DFT results

1. TiHf2ZrO8 (#2): DFT (PBE) V/N 12.3 Å³/atom
2. GeSiO4 (#14), (001)-oriented surface, 4.7-Å-thick slab: PBE+D3(BJ) (remark: doubtful: it includes the strain energy of another functional's geometry) surface formation energy 1.60 J m-2